DFT results

According to r2SCAN+rVV10, an isolated AlN(110) slab of 16 cation planes built from the B1 (Fm-3m) phase (zero adsorbate coverage) (remark: not checked against measurements; the k-mesh can miss a band edge) has an energy from the valence band maximum to the vacuum level (average of both surfaces) of 4.75 eV, a depth of the conduction band minimum below the vacuum level, averaged over both faces of 3.15 eV and a calculated energy gap (counting any surface states) of 1.61 eV.
According to r2SCAN+rVV10, an isolated slab with 6 metal-atom layers built from bulk P21/c ZrO2 in the (010) orientation (adsorbate-free (2 × 1) surface unit cell) (remark: the same calculation in HSE06 missed its lab check; the k-mesh can miss a band edge) has an ionisation potential from the bulk valence band maximum averaged over the two faces of 8.08 eV.
At the r2SCAN+rVV10 level, free-standing GeO2(100) (α-PbO2-type parent phase, Pbcn, No. 60, thickness of 6 cation layers) (Miller indices referred to a 4.3 × 5.3 × 4.8 Å cell, clean surface) (remark: not checked against measurements; the k-mesh can miss a band edge) shows an energy from the valence band maximum to the vacuum level (average of both surfaces) of 8.79 eV, a depth of the conduction band minimum below the vacuum level, averaged over both faces of 6.37 eV and a calculated energy gap (counting any surface states) of 2.42 eV.
According to HSE06 on r2SCAN+rVV10 geometries, a slab model of the tetragonal HfO2 (110) surface (P42/nmc, free-standing, 6 cation layers) (indices in the a, b, c = 3.6, 3.6, 5.2 Å setting, adsorbate-free, no symmetry breaking allowed) (remark: not checked against measurements; keeps its phase only while its symmetry is held; the k-mesh can miss a band edge) has an energy from the valence band maximum to the vacuum level (average of both surfaces) of 8.23 eV, a depth of the conduction band minimum below the vacuum level, averaged over both faces of 3.17 eV and a calculated energy gap (counting any surface states) of 5.05 eV.
According to one-shot HSE06 on r2SCAN+rVV10 orbitals and geometries, a slab model of the tetragonal Hf0.5Zr0.5O2 (001) surface (P42/nmc, free-standing, 8 cation layers) (indexed on a 3.6 × 3.6 × 5.2 Å cell, Hf and Zr in alternate planes, in-plane lattice relaxed, with areas as cut, bare) (remark: not checked against measurements; the film left that phase as it relaxed, and what it became depends on the search; the k-mesh can miss a band edge) has an energy from the valence band maximum to the vacuum level (average of both surfaces) of 9.11 eV, a depth of the conduction band minimum below the vacuum level, averaged over both faces of 3.43 eV and a calculated energy gap (counting any surface states) of 5.68 eV.
At the one-shot HSE06 on r2SCAN+rVV10 orbitals and geometries level, an unsupported 10-cation-layer slab model of the rutile (P42/mnm) TiO2 (001) surface (both in-plane lattice parameters strained by +2%, bare faces) (remark: not checked against measurements; the k-mesh can miss a band edge) shows an E_vac − E_VBM at the surface with the higher E_vac of 6.95 eV and an ionisation energy I measured to the lower of the slab's two vacuum levels of 6.90 eV.
According to one-shot HSE06 on r2SCAN+rVV10 orbitals and geometries, a (100)-oriented freestanding β-Ga2O3 (C2/m) film 6 cation layers thick (Miller indices referred to a 12.2 × 3.0 × 5.8 Å cell, under +2% biaxial strain, clean surfaces) (remark: not checked against measurements; the k-mesh can miss a band edge) has an energy from the valence band maximum to the vacuum level (average of both surfaces) of 8.11 eV, a depth of the conduction band minimum below the vacuum level, averaged over both faces of 4.24 eV and a calculated energy gap (counting any surface states) of 3.88 eV.
According to one-shot HSE06 on r2SCAN+rVV10 orbitals and geometries, a slab model of the tetragonal ZrO2 (101) surface (P42/nmc, free-standing, 6 cation layers) (indexed with a = 3.6 Å, b = 3.6 Å, c = 5.2 Å, no adsorbates, La-doped in the second cation layer, 2 La on Zr sites and 1 O vacancy per 45 Å² cell) (remark: not checked against measurements; the doped film is only metastable; the k-mesh can miss a band edge) has an IP (surface near the dopants) of 6.65 eV, an ionization energy (IE) on the side opposite the dopants of 7.89 eV, a depth of the conduction band minimum below the vacuum level of the face near the dopants of 1.70 eV, a surface electron affinity on the side of the slab furthest from the dopant atoms of 2.94 eV and a calculated energy gap (counting any surface states) of 4.95 eV.
At the one-shot HSE06 on r2SCAN+rVV10 orbitals and geometries level, a free-standing (001) slab of polar orthorhombic (Pca21) HfO2 with 6 cation layers (polar axis ∥ c, per 1×2 cell of 52 Å²: 2 OH⁻ on the positive face, 2 H⁺ on the negative face, 1 Ba-for-Hf substitutions, 1 O vacancy, with Ba in the surface cation layer at the positive end of the polarization) (remark: not checked against measurements; sensitive to the arrangement of H; the k-mesh can miss a band edge) shows an ionization energy at the positive polar face of 7.47 eV, an ionization energy (IE) at the face with negative polarization charge of 6.17 eV, an electron affinity of the positive polar surface of 2.63 eV, an EA (negative polar face) of 1.32 eV and a calculated energy gap (counting any surface states) of 4.84 eV.
According to one-shot HSE06 on r2SCAN+rVV10 orbitals and geometries, the 10-cation-layer free-standing (11-20) slab of hexagonal wurtzite ZnO (P63mc) (3 HF(ads) per side per cell, cell area 29 Å²) (remark: this method missed its lab check; sensitive to the arrangement of H; the k-mesh can miss a band edge) has an ionisation potential from the bulk valence band maximum averaged over the two faces of 7.87 eV.